First-principles data

Calculations on Fe4C3O in R-3m with DFT-PBEsol yield a mean density of states in a window of roughly ±0.2 eV centred on EF of 0.896 states/eV per atom, a spin polarisation of the electronic states near the Fermi level of -43.24 % and a largest local magnetic moment (spin contribution) of 0.781 μ_B.
With SG4, we obtain for Ga3Al2N4Sb in No. 8 (+3% biaxial strain in the (001) plane) a mean density of states in a window of roughly ±0.2 eV centred on EF of 0.189 states/eV per atom.
With mBEEF, we obtain for LiY2Cu2 in No. 127 (remark: doubtful) a mean density of states in a window of roughly ±0.2 eV centred on EF of 0.843 states/eV per atom.
With DFT-r2SCAN, we obtain for Pt3PdGe4 in Pm (on the lattice of Pt3NiGe4) a mean density of states in a window of roughly ±0.2 eV centred on EF of 0.239 states/eV per atom, a Hill-averaged shear modulus GH of 71.16 GPa, an isotropic Young's modulus in the Voigt–Reuss–Hill (VRH) scheme of 189.9 GPa, a Voigt-Reuss-Hill Poisson ratio ν_VRH of 0.334, a longitudinal acoustic velocity (polycrystalline average) of 4.689 km/s and a vt (polycrystal) of 2.340 km/s.
Calculations on V2AlC in No. 166 with DFT-PBEsol yield a mean density of states in a window of roughly ±0.2 eV centred on EF of 0.821 states/eV per atom, an average band velocity magnitude at EF of 2.468 10⁵ m/s and a relative energy vs. the P63/mmc polymorph of 89.51 meV/atom.
With DFT-PBEsol, we obtain for Ti4W5 in I4/mmm (+2.4% uniaxial strain along [100]) a mean density of states in a window of roughly ±0.2 eV centred on EF of 1.236 states/eV per atom, a strain-induced change in total energy of 5.073 meV/atom and an axial stress under uniaxial loading (tensile positive) of 4.401 GPa.
Calculations on La4Zn2Al in No. 166 with AM05 yield a mean density of states in a window of roughly ±0.2 eV centred on EF of 1.091 states/eV per atom.
Calculations on Al in Fm-3m (+1.12% shear strain between [001] and [110]) with DFT (LDA) yield a mean density of states in a window of roughly ±0.2 eV centred on EF of 0.370 states/eV per atom, an average band velocity magnitude at EF of 15.08 10⁵ m/s, a strain-induced change in total energy of 0.291 meV/atom and a tangential stress of 0.525 GPa.
Calculations on Sc2CuAl3 in No. 156 (on the lattice of Sc2CuGa3) with r²SCAN+D3(BJ)-ATM yield a mean density of states in a window of roughly ±0.2 eV centred on EF of 0.366 states/eV per atom.
Calculations on tetrataenite (NiFe) (+4.5% shear strain between [001] and [110]) with DFT-r2SCAN yield a mean density of states in a window of roughly ±0.2 eV centred on EF of 0.605 states/eV per atom, an average band velocity magnitude at EF of 5.191 10⁵ m/s, a spin polarisation of the electronic states near the Fermi level of -55.77 %, a largest local magnetic moment (spin contribution) of 2.957 μ_B, a strain-induced change in total energy of 7.982 meV/atom and a tangential stress of 5.232 GPa. When unstrained Fe0.5Ni0.5 (alloy, Fm-3m) is measured, the ordered moment is 2.54 μB (single crystal, for Fe, 300 K, disordered, neutron scattering).
With rev-vdW-DF2, we obtain for Ru5Pt4 in No. 139 (+3% uniaxial strain along [110]) a mean density of states in a window of roughly ±0.2 eV centred on EF of 0.927 states/eV per atom, a strain-induced change in total energy of 14.03 meV/atom and an axial stress under uniaxial loading (tensile positive) of 10.34 GPa.
With LDA (VWN), we obtain for Cr4BC in No. 97 (+0.8% biaxial strain in the (001) plane) a mean density of states in a window of roughly ±0.2 eV centred on EF of 0.874 states/eV per atom.
Calculations on Nb2BiS6 in No. 12 with HSE12s yield a mean density of states in a window of roughly ±0.2 eV centred on EF of 0.097 states/eV per atom.
Calculations on Hf3Zr3AgSb2 in No. 189 with mBEEF yield a mean density of states in a window of roughly ±0.2 eV centred on EF of 0.665 states/eV per atom.
Calculations on Al4NPSb2 in No. 160 with DFT-r2SCAN yield a mean density of states in a window of roughly ±0.2 eV centred on EF of 0.095 states/eV per atom.
Calculations on W3Mo2Ru5 in No. 123 (on the lattice of Nb3Mo2Ru5) with DFT-PBEsol yield a mean density of states in a window of roughly ±0.2 eV centred on EF of 1.008 states/eV per atom.
With HISS, we obtain for Ta2Se3 in No. 11 (+1.5% biaxial strain in the (100) plane, other dimensions held) a mean density of states in a window of roughly ±0.2 eV centred on EF of 0.236 states/eV per atom, a strain-induced change in total energy of 6.462 meV/atom and a mean in-plane stress (negative in compression) of 3.282 GPa.
With rev-vdW-DF2, we obtain for Nb2SnSSe5 in No. 156 a mean density of states in a window of roughly ±0.2 eV centred on EF of 0.549 states/eV per atom.
With DFT-PBEsol, we obtain for AgZnTe2 in No. 122 (-1.5% uniaxial strain along [110]) a mean density of states in a window of roughly ±0.2 eV centred on EF of 0.626 states/eV per atom, a strain-induced change in total energy of 0.443 meV/atom and an axial stress under uniaxial loading (tensile positive) of -0.347 GPa.
Calculations on CoNiAgCu in No. 25 (+0.5% uniaxial strain along [001]) with DFT (LDA) yield a mean density of states in a window of roughly ±0.2 eV centred on EF of 1.143 states/eV per atom, an average band velocity magnitude at EF of 2.378 10⁵ m/s, a spin polarisation of the electronic states near the Fermi level of -64.41 %, a largest local magnetic moment (spin contribution) of 1.549 μ_B, a spin-orbit-induced magnetic anisotropy energy (positive for an easy axis) of 0.068 meV/atom and a K_MCA (> 0 for an easy axis) of 0.921 MJ/m³.
With DFT-PBEsol, we obtain for YRu in No. 221 (-2.25% uniaxial strain along [111]) a mean density of states in a window of roughly ±0.2 eV centred on EF of 0.873 states/eV per atom, an average band velocity magnitude at EF of 5.436 10⁵ m/s, a strain-induced change in total energy of 2.921 meV/atom and an axial stress under uniaxial loading (tensile positive) of -2.417 GPa.
With r²SCAN+SOC, we obtain for BaRh3Pb2 in No. 191 (on the lattice of BaRh3Sn2) a mean density of states in a window of roughly ±0.2 eV centred on EF of 0.328 states/eV per atom.
With SCAN+rVV10, we obtain for YMnPtP2 in I-4m2 a mean density of states in a window of roughly ±0.2 eV centred on EF of 0.403 states/eV per atom.
Calculations on monoclinic TaTe2 in No. 12 (-1.5% biaxial strain in the (100) plane) with rev-vdW-DF2 yield a mean density of states in a window of roughly ±0.2 eV centred on EF of 0.365 states/eV per atom, a strain-induced change in total energy of 2.875 meV/atom and a mean in-plane stress (negative in compression) of -1.210 GPa.
Calculations on VNbWRu3 in No. 99 (on the lattice of TaNbWRu3) with DFT-PBEsol yield a mean density of states in a window of roughly ±0.2 eV centred on EF of 0.977 states/eV per atom.
Calculations on Np in P4/nmm (+1.2% biaxial strain in the (001) plane) with PBEsol+SOC yield a mean density of states in a window of roughly ±0.2 eV centred on EF of 2.634 states/eV per atom and an average band velocity magnitude at EF of 1.558 10⁵ m/s.
Calculations on Sc5Ag4Cd in P4/mmm with DFT-HSE06 (remark: doubtful: the average over energy may be far from the value at the Fermi level itself, and can even change the other way) yield a mean density of states in a window of roughly ±0.2 eV centred on EF of 0.604 states/eV per atom.
With DFT-r2SCAN, we obtain for NbV2Si6 in C222 a mean density of states in a window of roughly ±0.2 eV centred on EF of 0.466 states/eV per atom.
Calculations on Sc2Zn5In in No. 38 with HLE17 yield a mean density of states in a window of roughly ±0.2 eV centred on EF of 0.522 states/eV per atom.
With LDA (VWN), we obtain for Au3In2 in No. 70 a mean density of states in a window of roughly ±0.2 eV centred on EF of 0.308 states/eV per atom.
With DFT-HSE06, we obtain for Hf3Cu4SiGe in P-6 a mean density of states in a window of roughly ±0.2 eV centred on EF of 0.240 states/eV per atom.
Calculations on Ga2B3N3P2 in I-4m2 (at 9 GPa) with DFT-HSE06 (remark: doubtful) yield a mean density of states in a window of roughly ±0.2 eV centred on EF of 0.172 states/eV per atom.